At the rev-vdW-DF2 level, the band of the O-H stretch of OH bonded to Si (one mode per cell) at the reacting site after the step O-HfCl3* + HCOOH → O-HfCl2(O2CH)* + HCl (earlier: HfCl4 binds at O-H and loses Cl as HCl) on α-cristobalite SiO₂(101) with a single-silanol density of 4.9 nm⁻² (cell covering 1.6 square nanometres) (remark: not checked against measurements; the product may have lower forms) shows an infrared intensity per cell for polarization perpendicular to the surface of 4.2 km/mol.

According to RPBE ΔSCF on r2SCAN+rVV10 geometries, a surface Co atom (bonded to H and 9 Co, and to Si of the adsorbate; 0.1 Å above the adsorbate-free surface's top heavy atom; one of 2 alike) beside the adsorbed product of the step SiH3(NiPr2) → SiH3* + NiPr2* on clean Co(0001) (1.19 nm⁻² coverage) (remark: its lab check passed, but had no case like this; the product may have lower forms; about the mean of a spin-split line) has a ΔBE(Co 2p3/2) vs. the substrate peak of -0.02 eV.

According to DFT-HSE06, an interstitial H atom near the interface of Al₂O₃ with In₀.₅Ga₀.₅As(110) (0.1 Å into the amorphous Al2O3 from interface 2, the lower (110) face of In0.5Ga0.5As against Al2O3, bonded to 1 As at charge +1, bonded to 1 As at charge -1) (remark: one site in one model; one charge is only metastable; this method missed its lab check; includes rebonding) has a vertical trap level above E_V of In₀.₅Ga₀.₅As, charge state 0 → +1 of 0.85 eV, an energy gained by relaxing the defect in charge state +1 from the geometry of charge state 0 of 0.53 eV and a mass-weighted distortion ΔQ (+1/0) of 10.4 amu^½ Å.

At the PBEsol ΔSCF on r2SCAN+rVV10 geometries level, a C atom (in C3H9Pt; bonded to 3 H and Pt; C-Pt 2.20 Å) of reacted Pt(MeCp)Me3 (split into C3H9Pt (on Al) and C6H7 (on Al)) on bare Al(111) (coverage 0.91 per nm²) (remark: not checked against measurements; other products may be lower) shows a C 1s BE shift (adsorbate-free surface WF added, ref. C bonded to 3 H and Pt in MeCpPtMe3 gas) of -1.34 eV.

At the HSE06 on r2SCAN geometries level, an In atom (bonded to 6 O at 2.04 to 2.24 Å) in amorphous In-Ga-Zn oxide (In:Ga:Zn = 2:1:2) (defect-free, quenched sample 6) (remark: such values missed their lab check, which had only other elements; a learned potential made the glass) shows a ¹¹⁵In quadrupolar coupling constant C_Q of -218 MHz.

At the rev-vdW-DF2 level, Nb substituting for one Mo atom at a depth of 5.0 Å in Si-terminated tetragonal MoSi₂(112) shows a vertical position of Nb above the clean surface's outermost atoms of -5.03 Å, a Nb off-centering distance of 0.01 Å, a Nb–Si NN distance of 2.58 Å, a net charge on niobium (Bader partitioning) of 0.69 e and a maximum host-atom displacement Δr_max of 0.04 Å.

According to HSE06 on r2SCAN geometries, an In atom (bonded to 5 O at 2.05 to 2.24 Å) in amorphous In-Zn oxide (In:Zn = 1:2) (defect-free, quenched sample 4) (remark: such values missed their lab check, which had only other elements; a learned potential made the glass) has a ¹¹⁵In quadrupolar coupling constant C_Q of -138 MHz.

At the HSE06 on r2SCAN geometries level, an O atom (bonded to 2 In and 1 Ga at 1.82 to 2.14 Å) in amorphous In-Ga-Zn-O (In:Ga:Zn = 10:1:1) (no defects, quench #7) (remark: such values missed their lab check; a learned potential made the glass) shows a ¹⁷O quadrupolar coupling constant C_Q of -5.31 MHz.

According to HISS, near-interfacial nitrogen vacancy in the Si₃N₄/Si(111) system (1.2 Å into a-Si₃N₄ from interface 1, 3 Si neighbors (E_F = E_VBM of Si, μ set by N₂ molecules)) (remark: one site in one model; not checked against measurements) has a formation energy of the defect with charge q = 0 of 4.55 eV and a formation energy of the defect with charge q = -1 of 4.81 eV.

According to r2SCAN on HSE06 geometries, a vanadium-on-magnesium substitution in MgO (charge 0, spin 3/2, about Oh symmetry, nucleus: V with 6 O at 2.14 Å, part of the defect and with the most spin) (remark: not checked against measurements) has a vanadium-51 quadrupolar coupling C_Q of 0.00 MHz.

At the TASK on r2SCAN geometries level, InAs (space group F-43m) doped with 2.8×10²⁰ cm⁻³ Pb occupying 1.56% of the In sublattice (periodically repeated neutral impurity, at the pure host's r2SCAN+rVV10 lattice constants, SOC not included) (remark: the same calculation in HSE06 missed its lab check; dopant states pin the Fermi level, so the carrier count is an estimate) shows a Fermi energy E_F above the valence-band maximum (VBM) of 1.097 eV and an absorption-edge blueshift of 0.459 eV.

At the PBEsol on HSE06 geometries level, a chromium-on-hafnium substitution in HfZrO₄ [#7] (polar orthorhombic phase, Hf and Zr in alternate (001) planes, charge -1, spin 3/2, about C1 symmetry, nucleus: Hf with 7 O at 2.04 to 2.26 Å, 3.43 Å from the atom with the most spin) (remark: hardly checked against measurements for such a metal; the isotropic part lacks core polarization) shows an isotropic component of the ¹⁷⁷Hf hyperfine tensor of 2.39 MHz and an axial part (A∥ − A_iso)/2 of the ¹⁷⁷Hf hyperfine tensor of 0.20 MHz.